DFT results

Formula  Symmetry  Functional  Remark  Formation energy [eV per atom]  expt.
orthorhombic Pt₄P₂O₉  #62  DFT (PBEsol)  -  -0.96  -
tetragonal NaMg₂AlSe₄ (sodium magnesium aluminum selenide)  #121  vdW-DF  -  -1.30  -
Ge3SnC4  Pm  hybrid DFT (HSE06)  doubtful: it includes the strain energy of another functional's geometry  0.97  -
rhombohedral FrK₂Ag₃Sb₂ (francium potassium silver antimonide)  #166  DFT (PBEsol)  -  -0.32  -
monoclinic CuHgAlSe₃ (copper mercury aluminum selenide)  #8  hybrid DFT (HSE06)  -  -0.63  -
cubic V-Ru-Fe-In compound VRuFeIn  #216  hybrid DFT (HSE06)  -  0.13  -
CaIrO3-type magnesium metagermanate  -  DFT (r2SCAN)  -  -2.26  MgGeO3 (phase not stated): formation enthalpy = -1208.3 kJ/mol (298 K)
rhombohedral Sc-Co-Pd-Zn compound Sc₄CoPd₂Zn  #166  DFT (PBEsol)  -  -0.62  -